antipolar Pbca-HfO₂ with 3.12% of the host cations replaced by magnesium and 1.56% of the oxygen sites left vacant to compensate, in-plane cell vectors of the polar phase's (111) plane scaled by +1% biaxial strain, own orientation of lowest energy, one special quasi-random Hf₃₁MgO₆₃ cell by GGA-PBEsol (remark: not checked against measurements) => shortest edge of the pseudocubic cell 5.024 Å, middle edge of the pseudocubic cell 5.071 Å, longest edge of the pseudocubic cell 5.245 Å
t-Hf₀.₅Zr₀.₅O₂:Ga (P42/nmc) with 12.5% Ga on the cation sublattice and 3.12% charge-compensating V_O on the O sublattice, in-plane cell vectors of the polar phase's (001) plane scaled by 0% biaxial strain, own orientation of lowest energy, one special quasi-random Hf₁₄Zr₁₄Ga₄O₆₂ cell by GGA-PBEsol (remark: not checked against measurements; the tetragonal cell is distorted, and is tetragonal only on average) => shortest edge of the pseudocubic cell 5.013 Å, middle edge of the pseudocubic cell 5.049 Å, longest edge of the pseudocubic cell 5.244 Å
Mg-doped polar orthorhombic Hf₀.₅Zr₀.₅O₂ (Pca2₁) with Mg on 3.12% of cation sites and charge-compensating vacancies on 1.56% of O sites, in-plane cell vectors of the polar phase's (111) plane scaled by +2% biaxial strain, own orientation of lowest energy, one special quasi-random Zr₁₆Hf₁₅MgO₆₃ cell by r²SCAN+rVV10 (remark: not checked against measurements) => shortest edge of the pseudocubic cell 5.084 Å, middle edge of the pseudocubic cell 5.102 Å, longest edge of the pseudocubic cell 5.290 Å
antipolar Pbca-Hf₀.₅Zr₀.₅O₂ with 3.12% of the host cations replaced by calcium and 1.56% of the oxygen sites left vacant to compensate, in-plane cell vectors of the polar phase's (001) plane scaled by -3% biaxial strain, own orientation of lowest energy, one special quasi-random Zr₁₆Hf₁₅CaO₆₃ cell by DFT-LDA (remark: not checked against measurements) => shortest edge of the pseudocubic cell 4.851 Å, middle edge of the pseudocubic cell 5.043 Å, longest edge of the pseudocubic cell 5.249 Å
non-polar orthorhombic (Pbcn) Hf0.5Zr0.5O2 with La on 3.12% of the cation sites and Ta on 3.12% of the cation sites, stress-free, one quasi-random Hf15Zr15LaTaO64 cell by GGA-PBEsol (remark: not checked against measurements) => shortest edge of the pseudocubic cell 4.969 Å, middle edge of the pseudocubic cell 5.202 Å, longest edge of the pseudocubic cell 5.682 Å
tetragonal P42/nmc phase of Hf₀.₅Zr₀.₅O₂ with Al on 6.25% of the cation sublattice, 1.56% of O sites vacant for charge compensation and a further 1.56% vacant without compensation, relaxed lattice parameters and positions (zero stress), one Hf₁₅Zr₁₅Al₂O₆₂ SQS, no configurational averaging by DFT-LDA (remark: not checked against measurements) => shortest edge of the pseudocubic cell 4.997 Å, middle edge of the pseudocubic cell 4.999 Å, longest edge of the pseudocubic cell 5.084 Å
antipolar orthorhombic (Pbca) HfO2 with Ti on 6.25% of the cation sites, clamped to the polar phase's (001) plane at +3% biaxial strain, in its own lowest orientation, one quasi-random Hf30Ti2O64 cell by GGA-PBEsol (remark: not checked against measurements) => shortest edge of the pseudocubic cell 4.856 Å, middle edge of the pseudocubic cell 5.148 Å, longest edge of the pseudocubic cell 5.375 Å
tetragonal (P42/nmc) HfO2 with Pr on 6.25% of the cation sites and compensating vacancies on 1.56% of the O sites, stress-free, one quasi-random Hf30Pr2O63 cell by GGA-PBEsol (remark: not checked against measurements; the tetragonal cell is distorted, and is tetragonal only on average) => shortest edge of the pseudocubic cell 5.093 Å, middle edge of the pseudocubic cell 5.095 Å, longest edge of the pseudocubic cell 5.176 Å
HfO₂ in the centrosymmetric orthorhombic Pbcn structure with yttrium and germanium substituting for 12.5% and 6.25% of the cations, respectively, and charge-balancing vacancies at 3.12% of the oxygen positions, relaxed lattice parameters and positions (zero stress), one Hf₂₆Y₄Ge₂O₆₂ SQS, no configurational averaging by r²SCAN+rVV10 (remark: not checked against measurements) => shortest edge of the pseudocubic cell 4.981 Å, middle edge of the pseudocubic cell 5.176 Å, longest edge of the pseudocubic cell 5.653 Å
tetragonal (P42/nmc) Hf0.5Zr0.5O2 with Al on 3.12% of the cation sites and Ta on 3.12% of the cation sites, stress-free, one quasi-random Hf15Zr15AlTaO64 cell by DFT-LDA (remark: not checked against measurements) => shortest edge of the pseudocubic cell 5.006 Å, middle edge of the pseudocubic cell 5.009 Å, longest edge of the pseudocubic cell 5.107 Å
t-Hf₀.₅Zr₀.₅O₂:Sr (P42/nmc) with 3.12% Sr on the cation sublattice and 1.56% charge-compensating V_O on the O sublattice, in-plane cell vectors of the polar phase's (111) plane scaled by 0% biaxial strain, own orientation of lowest energy, one special quasi-random Zr₁₆Hf₁₅SrO₆₃ cell by r²SCAN (remark: not checked against measurements; the tetragonal cell is distorted, and is tetragonal only on average) => shortest edge of the pseudocubic cell 5.101 Å, middle edge of the pseudocubic cell 5.105 Å, longest edge of the pseudocubic cell 5.225 Å
non-polar orthorhombic (Pbcn) Hf0.5Zr0.5O2 with Ti on 12.5% of the cation sites, stress-free, one quasi-random Hf14Zr14Ti4O64 cell by r²SCAN (remark: not checked against measurements) => shortest edge of the pseudocubic cell 4.903 Å, middle edge of the pseudocubic cell 5.182 Å, longest edge of the pseudocubic cell 5.691 Å
antipolar orthorhombic (Pbca) Hf0.5Zr0.5O2 with Al on 6.25% of the cation sites and compensating vacancies on 1.56% of the O sites, clamped to the polar phase's (111) plane at +3% biaxial strain, in its own lowest orientation, one quasi-random Hf15Zr15Al2O63 cell by GGA-PBEsol (remark: not checked against measurements) => shortest edge of the pseudocubic cell 5.063 Å, middle edge of the pseudocubic cell 5.105 Å, longest edge of the pseudocubic cell 5.265 Å
Ca-doped monoclinic ZrO₂ (P21/c) with Ca on 3.12% of cation sites and charge-compensating vacancies on 1.56% of O sites, relaxed lattice parameters and positions (zero stress), one Zr₃₁CaO₆₃ SQS, no configurational averaging by r²SCAN (remark: not checked against measurements) => shortest edge of the pseudocubic cell 5.165 Å, middle edge of the pseudocubic cell 5.227 Å, longest edge of the pseudocubic cell 5.341 Å
t-ZrO₂:Sr (P42/nmc) with 3.12% Sr on the cation sublattice and 1.56% charge-compensating V_O on the O sublattice, in-plane cell vectors of the polar phase's (001) plane scaled by -3% biaxial strain, own orientation of lowest energy, one special quasi-random Zr₃₁SrO₆₃ cell by GGA-PBEsol (remark: not checked against measurements) => shortest edge of the pseudocubic cell 4.904 Å, middle edge of the pseudocubic cell 5.109 Å, longest edge of the pseudocubic cell 5.231 Å
t-HfO₂:Cr (P42/nmc) with 6.25% Cr on the cation sublattice and 1.56% charge-compensating V_O on the O sublattice, relaxed lattice parameters and positions (zero stress), one Hf₃₀Cr₂O₆₃ SQS, no configurational averaging by GGA-PBEsol (remark: not checked against measurements; the tetragonal cell is distorted, and is tetragonal only on average) => shortest edge of the pseudocubic cell 5.051 Å, middle edge of the pseudocubic cell 5.066 Å, longest edge of the pseudocubic cell 5.195 Å
non-polar orthorhombic (Pbcn) HfO2 with Nd on 6.25% of the cation sites and compensating vacancies on 1.56% of the O sites, stress-free, one quasi-random Hf30Nd2O63 cell by r²SCAN+rVV10 (remark: not checked against measurements) => shortest edge of the pseudocubic cell 4.968 Å, middle edge of the pseudocubic cell 5.208 Å, longest edge of the pseudocubic cell 5.649 Å
polar o-phase of Hf₀.₅Zr₀.₅O₂ (Pca2₁), in-plane cell vectors of the polar phase's (111) plane scaled by +2% biaxial strain, own orientation of lowest energy, one special quasi-random Hf₁₆Zr₁₆O₆₄ cell by r²SCAN (remark: not checked against measurements) => shortest edge of the pseudocubic cell 5.093 Å, middle edge of the pseudocubic cell 5.110 Å, longest edge of the pseudocubic cell 5.317 Å
m-phase HfO₂ (P21/c) with a titanium content of 3.12% of all cations, relaxed lattice parameters and positions (zero stress), one Hf₃₁TiO₆₄ SQS, no configurational averaging by r²SCAN (remark: not checked against measurements) => shortest edge of the pseudocubic cell 5.105 Å, middle edge of the pseudocubic cell 5.172 Å, longest edge of the pseudocubic cell 5.290 Å
t-HfO₂:Sc (P42/nmc) with 6.25% Sc on the cation sublattice and 1.56% charge-compensating V_O on the O sublattice, in-plane cell vectors of the polar phase's (001) plane scaled by -3% biaxial strain, own orientation of lowest energy, one special quasi-random Hf₃₀Sc₂O₆₃ cell by GGA-PBEsol (remark: not checked against measurements) => shortest edge of the pseudocubic cell 4.867 Å, middle edge of the pseudocubic cell 5.064 Å, longest edge of the pseudocubic cell 5.191 Å
tin-doped HfO₂, orthorhombic, space group Pbcn (No. 60), 25% cation-site doping, relaxed lattice parameters and positions (zero stress), one Hf₂₄Sn₈O₆₄ SQS, no configurational averaging by r²SCAN+rVV10 (remark: not checked against measurements) => shortest edge of the pseudocubic cell 4.872 Å, middle edge of the pseudocubic cell 5.203 Å, longest edge of the pseudocubic cell 5.709 Å
antipolar orthorhombic (Pbca) ZrO2 with Si on 12.5% of the cation sites, with the dopants filling adjacent cation planes in turn, normal to the polar phase's c axis, supercell of Zr₂₈Si₄O₆₄, σ_ij = 0 for all components by r²SCAN (remark: not checked against measurements) => shortest edge of the pseudocubic cell 5.035 Å, middle edge of the pseudocubic cell 5.066 Å, longest edge of the pseudocubic cell 5.235 Å
t-ZrO₂:Gd (P42/nmc) with 6.25% Gd on the cation sublattice and 1.56% charge-compensating V_O on the O sublattice, in-plane cell vectors of the polar phase's (001) plane scaled by +3% biaxial strain, own orientation of lowest energy, one special quasi-random Zr₃₀Gd₂O₆₃ cell by GGA-PBEsol (remark: not checked against measurements; the tetragonal cell is distorted, and is tetragonal only on average) => shortest edge of the pseudocubic cell 5.079 Å, middle edge of the pseudocubic cell 5.229 Å, longest edge of the pseudocubic cell 5.420 Å
Pbca-phase ZrO₂:V (V on 12.5% of cation sites) with compensating cation vacancies on 3.12% of cation sites, relaxed lattice parameters and positions (zero stress), one Zr₂₇V₄O₆₄ SQS, no configurational averaging by GGA-PBEsol (remark: not checked against measurements) => shortest edge of the pseudocubic cell 4.972 Å, middle edge of the pseudocubic cell 5.063 Å, longest edge of the pseudocubic cell 5.220 Å